| crystal | symmetry | case | theory | remark | overall reaction energy per atom removed [eV] |
|---|---|---|---|---|---|
| β-PbF₂(111) slab | - | reaction Pb* + 2 F* + 2 HCOOH(g) → Pb vacancy + Pb(HCOO)2(g) + 2 HF(g) at a top Pb atom (originally bonded to 7 F), lateral cell area of 1.35 nm² | ωB97M-V//r2SCAN+rVV10 | r2SCAN+rVV10 missed its lab check on which materials etch; may include a rearrangement of the surface; the vacancy's form may be peculiar to r2SCAN+rVV10 | 2.49 |
| fluorinated rutile SnO₂(110) surface with F coverage of 9.3 nm⁻² | - | reaction Sn* + 4 F* + 4 C2H6(g) → Sn vacancy + Sn(C2H5)4(g) + 4 HF(g) at a top Sn atom (originally bonded to 5 O and 1 F), lateral cell area of 1.29 nm² | rev-vdW-DF2//r2SCAN+rVV10 | r2SCAN+rVV10 missed its lab check on which materials etch; sensitive to the slab's thickness | 7.83 |
| bulk LaCl3 | P63/m | etch reaction LaCl3(s) + 2 PF3(g) → LaCl3(PF3)2(g) | r2SCAN+rVV10 | - | 2.61 |
| pristine MgO(100) surface | - | reaction Mg* + 2 HCl(g) + DME(g) → Mg vacancy holding 2 H + MgCl2(DME)(g) (DME = 1,2-dimethoxyethane) at a top Mg atom (originally bonded to 5 O), lateral cell area of 1.41 nm² | HSE06-D3(BJ)//r2SCAN+rVV10 | not checked against measurements | -0.52 |
| NiF₂ (110) | - | reaction Ni* + 2 F* + pyridine(g) → Ni vacancy + NiF2(py)(g) (py = pyridine) at a top Ni atom (originally bonded to 5 F), lateral cell area of 1.20 nm² | ωB97M-V//r2SCAN+rVV10 | not checked against measurements | 4.14 |
| CaF₂ (111) | - | reaction Ca* + 2 F* + CH3OH(g) → Ca vacancy + CaF(OCH3)(g) + HF(g) at a top Ca atom (originally bonded to 7 F), lateral cell area of 1.52 nm² | ωB97M-V//r2SCAN+rVV10 | r2SCAN+rVV10 missed its lab check on which materials etch | 7.31 |
| bulk crystalline MgF₂ | P42/mnm | etch reaction MgF2(s) + 2 NH3(g) → Mg(NH2)2(g) + 2 HF(g) | r2SCAN+rVV10 | - | 7.05 |
| (0001) surface of fluorinated α-Al₂O₃, 10.2 F atoms/nm² | - | reaction Al* + 3 F* + 3 Hacnac(g) → Al vacancy + Al(acnac)3(g) + 3 HF(g) (acnac = 4-iminopent-2-en-2-olate) at a top Al atom (originally bonded to 3 F and 3 O), restructured surface, 1.37 nm² supercell | rev-vdW-DF2//r2SCAN+rVV10 | r2SCAN+rVV10 missed its lab check on which materials etch; the surface has many rebuilt forms, and lower ones may exist | 3.89 |
| SnF₄ (001) | - | reaction Sn* + 4 F* + 2 HI(g) → Sn vacancy + SnF2I2(g) + 2 HF(g) at a top Sn atom (originally bonded to 6 F), lateral cell area of 1.65 nm² | ωB97M-V//r2SCAN+rVV10 | r2SCAN+rVV10 missed its lab check on which materials etch | 2.89 |
| bulk crystalline Y₂O₃ | Ia-3 | etch reaction 1/2 Y2O3(s) + 3 CH3OH(g) → Y(OCH3)3(g) + 1.5 H2O(g) | ωB97M-V//r2SCAN+rVV10 | only r2SCAN+rVV10 has a lab check's verdict | 2.96 |
| β-ZrF₄(100) with one added ZrF₄ unit | - | reaction Zr* + 4 F* + 2 NH3(g) → ZrF2(NH2)2(g) + 2 HF(g) at the added Zr atom (originally bonded to 6 F), lateral cell area of 1.54 nm² | r2SCAN+rVV10 | this method missed its lab check on which materials etch | 4.59 |
| ScF₃ (100) facet at its site of sixfold coordination | - | reaction Sc* + 3 F* + CO(g) → Sc vacancy + ScF3(CO)(g) at a top Sc atom (originally bonded to 6 F), lateral cell area of 1.62 nm² | rev-vdW-DF2//r2SCAN+rVV10 | not checked against measurements; includes a rearrangement of the surface; the vacancy's form may be peculiar to r2SCAN+rVV10 | 3.76 |
| bulk crystalline HfF₄ | C2/c | etch reaction HfF4(s) + 3 Hacnac(g) → HfF(acnac)3(g) + 3 HF(g) (acnac = 4-iminopent-2-en-2-olate) | ωB97M-V//r2SCAN+rVV10 | only r2SCAN+rVV10 has a lab check's verdict | 2.82 |
| bulk crystalline MgCl₂ | R-3m | etch reaction MgCl2(s) + 2 Hdmae(g) → Mg(dmae)2(g) + 2 HCl(g) (dmae = 2-dimethylaminoethoxide) | r2SCAN+rVV10 | - | 2.96 |
| CuCl (110) | - | reaction Cu* + Cl* + C2H6(g) → Cu vacancy + Cu(C2H5)(g) + HCl(g) at a top Cu atom (originally bonded to 3 Cl), lateral cell area of 1.60 nm² | ωB97M-V//r2SCAN+rVV10 | r2SCAN+rVV10 missed its lab check on which materials etch; the whole slab distorted, so it may not be the real surface | 4.39 |